Computed values

According to RPA, on RPBE's structures, the (100) surface of cubic NiO (No. 225) (sites: 2) has a ΔE_ads of OH at the RPA level of -0.20 eV.

At the RPA, on RPBE's structures level, the (110) surface of PtSnSb (P2/m) shows a ΔE_ads of OH at the RPA level of -0.06 eV, an O adsorption energy (RPA) of 0.73 eV and an adsorption energy difference (O minus OH) in the random phase approximation of 0.79 eV.

According to RPA, on RPBE's structures, the (001) surface of orthorhombic Pd2TlPb3 (No. 42) has a ΔE_ads of OH at the RPA level of 0.45 eV, an O adsorption energy (RPA) of 1.16 eV and an adsorption energy difference (O minus OH) in the random phase approximation of 0.72 eV.

At the RPA, on RPBE's structures level, the (001) surface of LaZnSbO (P4/nmm) shows a ΔE_ads of OH at the RPA level of -0.23 eV.

At the RPA, on RPBE's structures level, the (110) surface of YVO4 (I41/amd) (sites: 1) shows a ΔE_ads of OH at the RPA level of 1.87 eV.

At the RPA, on RPBE's structures level, the (0001) surface of epsilon-NiIn (No. 191) shows a ΔE_ads of OH at the RPA level of -0.25 eV.